orthorhombic Hf0.5Zr0.5O2 between TiN(111) electrodes with 5.6 more O per nm², Hf atom (bonded to 6 O at 2.00 to 2.28 Å; 2.1 Å from the defect's centre; 2.8 Å into the orthorhombic Hf0.5Zr0.5O2 from the electrode's outer plane that the polarization points towards) at an O vacancy (3.9 Å into the orthorhombic Hf0.5Zr0.5O2 from the electrode's outer plane that the polarization points towards) in a stack | r²SCAN (remark: one small model of the interface; the oxide has a head-to-head domain wall) | ground-state net Bader charge on the hafnium atom: 2.32 e | occupancy gain of the atom carrying the core hole (states within about ±1 eV of E_F): 0.53
gaseous Cr(CO)5(NH3)⁺, doublet, cation of: amminepentacarbonylchromium | ωB97X-D3(BJ) | zero-point vibrational energy (ZPVE): 2.187 eV
monoclinic ZrO2(-111) hydroxylated to 4.5 bridged OH groups/nm², surface O atom (bonded to Zr, and to Hf of the adsorbate; 0.7 Å above the adsorbate-free surface's top heavy atom; one of 2 alike) beside the adsorbed product of the step O-H* + O-HfCl3* → (O)2HfCl2* + HCl (earlier: HfCl4 binds at O-H and loses Cl as HCl), θ = 0.75 nm⁻² | HSE06 ΔSCF on r²SCAN+rVV10 geometries (remark: its lab check passed, but had no case like this; the product may have lower forms) | O 1s BE (vs. E_vac of the adsorbate-free surface, one-point calibration to experiment): 533.19 eV | O 1s BE shift from the substrate signal: -1.44 eV
bare (111)-oriented bixbyite In2O3 surface, etch step *OH + *OH → *O + H2O(g) (H2O forming from OH and a neighbouring OH; once the site has reacted with 2 HCl), lateral cell size: 1.78 nm² | rev-vdW-DF2//r²SCAN+rVV10 (remark: not checked against measurements; the initial surface may have a lower form; the product is barely a minimum) | reaction energy to the adsorbed products, before desorption: 1.35 eV
loss of one O atom from adsorbed N2O to the Mo(110) surface, leaving N2* and O*, at a C6H6 precoverage of 1.7 per nm², periodic surface cell of 1.75 square nanometres | harmonic transition-state theory on optB88-vdW//rev-vdW-DF2 (remark: the same calculation in rev-vdW-DF2 missed its lab check on clean surfaces' barriers; an adsorbed state may be short-lived; it may split as it lands) | log10(k_f/s⁻¹) at 200 °C: 13.0 | log10(k_f/s⁻¹) at 300 °C: 13.1 | log10(k_f/s⁻¹) at 400 °C: 13.1
H interstitial in an amorphous In-Al mixed oxide (In:Al = 2:1 by moles of metal), average over sites | r²SCAN (remark: a learned potential made the glass; not checked against measurements; in r2SCAN it would probably ionise first at some sites) | E_a,min of a single metal-to-metal H hop, q = -1: 0.80 eV
hydroxylated monoclinic HfO2 (-111) facet with 2.3 terminal OH and 2.3 μ-OH groups per nm², F atom (bonded to C; F-C 1.36 Å; one of 4 alike) of intact adsorbed hexafluorobutadiene, θ = 0.76 nm⁻² | r²SCAN ΔSCF on r²SCAN+rVV10 geometries (remark: not checked against measurements; a bond of the surface opens) | ΔBE F 1s vs. gaseous C4F6 reference averaged over 4 F atoms bonded to C: -2.58 eV | initial-state part of the F 1s BE shift, referenced to F bonded to C in gaseous C4F6, mean over 4 such atoms: -1.30 eV | CLS_FS of F 1s with respect to F bonded to C in gaseous C4F6, a mean over 4 such atoms: -1.28 eV
B1 PbS, Ta_Pb center | DD-RSH-CAM | closest tantalum–sulfur distance, charge state +3: 2.45 Å | Ta displacement from the ideal lattice site, charge state +3: 0.00 Å
hydroxylated α-cristobalite SiO2(101) (single silanols, 4.9 OH/nm²), band of the O-H stretch of weakly hydrogen-bonded OH bonded to Si (the higher in wavenumber of 2 such; 3 modes per cell) at the reacting site before the step O-H* + MoCl5 → O-MoCl4* + HCl, slab model with a cell area of 1.6 nm² | PBEsol | average interatomic distance in the bonds that stretch: 0.979 Å
reaction Ir(acac)(CO)2* → Ir(CO)2* + acac* on Ir(211) precovered with 1.6 acac per nm², 1.82 nm² cell, acac: acetylacetonate | harmonic transition-state theory on rev-vdW-DF2 (remark: this method missed its lab check on clean surfaces' barriers; the layer has a lower arrangement that the search missed; the barrier may be too high, as the path starts above the reactants' lowest state; the layer rearranges into a higher form than its reference, and a lower one may exist; the search may have missed a lower arrangement of the layer; may be too fast, as any rise to the separated fragments isn't counted) | log10 γ (reaction probability per gas-phase collision with the surface, no blocking by the layer, 300 °C): 0.0
NH3(ads) → NH2(ads) + H(ads) on Me-amd-precovered (1.9 nm⁻²) Ru(0001), 1.59 nm² cell, Me-amd: N,N'-dimethylacetamidinate | r²SCAN+rVV10//rev-vdW-DF2 (remark: not checked against measurements) | Δ_rE for separately adsorbed species: -0.08 eV
oxidative reaction of H2O2 with the Si–H bond of the silicon model cluster Si(SiH3)3–H in aqueous medium, 3 additional explicit water molecules, 1 M etchant, single-step oxidation | ωB97M-V/SMD//B3LYP-D4 (remark: this method missed its lab check) | Gibbs energy change ΔG for forming the prereaction complex from the separated reactants at 25 °C: 28.2 kJ/mol | ΔG‡ relative to separated reactants (Si-O and H-O forming, Si-H and O-O breaking, 25 °C): 147.4 kJ/mol | Gibbs free energy change from the separated reactants to the product complex at 25 °C: -376.8 kJ/mol
the aqueous oxidation of the Ge-Ge bond of Ge(GeH3)3-GeH3 (a cluster model of germanium) by H2O2 with HCl, 3 further explicit waters, etchant at 1 mol/L, its parts already together, one-step oxidation | ωB97M-V/C-PCM//B3LYP-D4 (remark: this method missed its lab check; the change with temperature is unreliable; probably too high, as this functional overestimates saddles with a long O-O bond; ωB97M-V's barriers for Ge and SiGe are far above those from measured etch rates) | log10 of the per-bond transition state theory rate in s⁻¹ at 80 °C with 1 M preformed etchant complex: -11.3
splitting of Hf(NH2)Br2* into HfBr2* + NH2* on the mixed hafnium/nitrogen-terminated HfN(100) surface | RPBE//rev-vdW-DF2 | activation barrier relative to the adsorbed reactant: 0.98 eV
the reaction Ni(EtCp)2* → Ni(EtCp)* + (EtCp)* on Ni(111) | optB88-vdW//rev-vdW-DF2 (remark: the same calculation in rev-vdW-DF2 missed its lab check; only an estimate, as no saddle converged) | activation barrier relative to the adsorbed reactant: 0.60 eV | transition-state energy relative to the gas-phase reactant: -1.41 eV
the gas-phase protolysis Ni(CH2CHCH2)Cp + CH3C(O)OH → Ni(CH3C(O)O)Cp + CH3CHCH2 | ωB97X-D3(BJ) | ΔS‡(298 K, 1 bar) from separated reactants on the triplet surface: -151.7 J/(mol K) | ΔZPE‡ relative to separated reactants (triplet path): -12.4 kJ/mol